DFT results

the reaction MoH2Cp2* + O* → MoH2(Cp)* + cyclo[CH(O)CHCHCHCH]* on Mo(111) was studied in rev-vdW-DF2 (remark: this method missed its lab check; an adsorbate's ring lies on the surface, and has nearly left its metal; the barrier may be far too high, as the path may not begin at the reactant's lowest pose; DFT didn't follow the whole path), where its E_TS − E_IS, with the reactants adsorbed separately as the initial state equals 2.25 eV.